Calculated properties

Calculations on the homogeneous gas-phase protolytic reaction between TiBr2I2 and HI producing TiBrI3 and HBr with PW6B95-D3(BJ)//ωB97X-D3(BJ) (remark: the same calculation in ωB97M-V missed its lab check on transition metals' reaction enthalpies) yield a heat of reaction ΔH at 298 K of 8.3 kJ/mol.
With PBE0-D3(BJ)//ωB97X-D3(BJ), we obtain for the bimolecular gas-phase abstraction step CH3 + IrCl(CO)3 → CH3Cl + Ir(CO)3 (remark: the same calculation in ωB97M-V missed its lab check on transition metals' reaction enthalpies; strong spin-orbit coupling is left out) a heat of reaction ΔH at 298 K of 28.8 kJ/mol.
Calculations on the exchange reaction RuF5(g) + SiH2I2(g) → RuF4I(g) + SiH2FI(g) with r2SCAN-D4//ωB97X-D3(BJ) (remark: not checked against measurements) yield a heat of reaction ΔH at 298 K of -161.3 kJ/mol.
With PBE0-D3(BJ)//ωB97X-D3(BJ), we obtain for the gas-phase protolysis Pt(CH3)3Cp + HCl → Pt(CH3)3Cl + CpH (remark: the same calculation in ωB97M-V missed its lab check on transition metals' reaction enthalpies) a heat of reaction ΔH at 298 K of 40.7 kJ/mol.
With ωB97M-V//ωB97X-D3(BJ), we obtain for gas-phase abstraction from SiH(CH3)3 by atomic chlorine to form SiH(CH2)(CH3)2 and HCl a heat of reaction ΔH at 298 K of -7.1 kJ/mol, a reaction free energy ΔG at 100 °C and 1 bar of -21.9 kJ/mol, a reaction free energy ΔG at 200 °C and 1 bar of -25.8 kJ/mol, a reaction free energy ΔG at 300 °C and 1 bar of -29.7 kJ/mol and a reaction free energy ΔG at 400 °C and 1 bar of -33.6 kJ/mol.
With PW6B95-D3(BJ)//ωB97X-D3(BJ), we obtain for the exchange reaction TaH3(CH3O)2(g) + AlH3(g) → TaH4(CH3O)(g) + AlH2(CH3O)(g) (remark: not checked against measurements) a heat of reaction ΔH at 298 K of 72.9 kJ/mol.
Calculations on the homogeneous gas-phase protolytic reaction between NiClF and HF producing NiF2 and HCl with PW6B95-D3(BJ)//ωB97X-D3(BJ) (remark: the same calculation in ωB97M-V missed its lab check on transition metals' reaction enthalpies) yield a heat of reaction ΔH at 298 K of 49.1 kJ/mol.
With CCSD(T)//ωB97X-D3(BJ), we obtain for the gas-phase protolysis MoOF4 + H2O2 → MoO(OOH)F3 + HF (remark: the same calculation in ωB97M-V missed its lab check on transition metals' reaction enthalpies) a heat of reaction ΔH at 298 K of -3.6 kJ/mol.
With ωB97M-V//ωB97X-D3(BJ), we obtain for the exchange reaction ReF6(g) + SiH2Cl2(g) → ReHF5(g) + SiHCl2F(g) (remark: not checked against measurements; strong spin-orbit coupling is left out) a heat of reaction ΔH at 298 K of -62.2 kJ/mol, a reaction free energy ΔG at 100 °C and 1 bar of -72.3 kJ/mol, a reaction free energy ΔG at 200 °C and 1 bar of -75.1 kJ/mol, a reaction free energy ΔG at 300 °C and 1 bar of -77.8 kJ/mol and a reaction free energy ΔG at 400 °C and 1 bar of -80.5 kJ/mol.
With PW6B95-D3(BJ)//ωB97X-D3(BJ), we obtain for the reaction Cu(acac) + SiH2Cl2 → Cu(SiH2Cl)(acac)Cl in the gas phase (acac: acetylacetonate) (remark: the same calculation in ωB97M-V missed its lab check on transition metals' reaction enthalpies; a species has a lower, rearranged form; a species is a high-lying triplet, not what would really form) a heat of reaction ΔH at 298 K of 123.4 kJ/mol.
Calculations on the gas-phase protolysis Co(acac)2 + HN(CH3)2 → Co(N(CH3)2)(acac) + Hacac (Hacac: acetylacetone (enol), acac: acetylacetonate) with ωB97M-V//ωB97X-D3(BJ) (remark: this method missed its lab check on transition metals' reaction enthalpies) yield a heat of reaction ΔH at 298 K of 157.2 kJ/mol, a reaction free energy ΔG at 100 °C and 1 bar of 144.6 kJ/mol, a reaction free energy ΔG at 200 °C and 1 bar of 141.4 kJ/mol, a reaction free energy ΔG at 300 °C and 1 bar of 138.1 kJ/mol and a reaction free energy ΔG at 400 °C and 1 bar of 134.9 kJ/mol.
Calculations on the exchange reaction AlH(CH3)2(g) + TiCl4(g) → AlH(CH3)Cl(g) + Ti(CH3)Cl3(g) with ωB97M-V//ωB97X-D3(BJ) (remark: not checked against measurements) yield a heat of reaction ΔH at 298 K of -21.4 kJ/mol, a reaction free energy ΔG at 100 °C and 1 bar of -26.4 kJ/mol, a reaction free energy ΔG at 200 °C and 1 bar of -28.3 kJ/mol, a reaction free energy ΔG at 300 °C and 1 bar of -30.2 kJ/mol and a reaction free energy ΔG at 400 °C and 1 bar of -32.3 kJ/mol.
Calculations on the homogeneous gas-phase protolytic reaction between WH2(O)F2 and H2 producing WH3(O)F and HF with PBE0-D3(BJ)//ωB97X-D3(BJ) (remark: the same calculation in ωB97M-V missed its lab check on transition metals' reaction enthalpies) yield a heat of reaction ΔH at 298 K of 74.0 kJ/mol.
Calculations on the gas-phase silylation VCl4 + SiH4 → V(SiH3)Cl3 + HCl with CCSD(T)//ωB97X-D3(BJ) (remark: not checked against measurements) yield a heat of reaction ΔH at 298 K of 101.6 kJ/mol.
Calculations on the gas-phase addition MoO2Cl2 + SiCl(CH3)3 → MoO(Si(CH3)3(O))Cl3 with ωB97M-V//ωB97X-D3(BJ) (remark: not checked against measurements) yield a heat of reaction ΔH at 298 K of -24.8 kJ/mol, a reaction free energy ΔG at 100 °C and 1 bar of 40.9 kJ/mol, a reaction free energy ΔG at 200 °C and 1 bar of 59.6 kJ/mol, a reaction free energy ΔG at 300 °C and 1 bar of 78.3 kJ/mol and a reaction free energy ΔG at 400 °C and 1 bar of 96.9 kJ/mol.
Calculations on the exchange reaction RhCl(PF3)2(g) + SiH2I2(g) → RhI(PF3)2(g) + SiH2ClI(g) with r2SCAN-D4//ωB97X-D3(BJ) (remark: not checked against measurements) yield a heat of reaction ΔH at 298 K of -44.5 kJ/mol.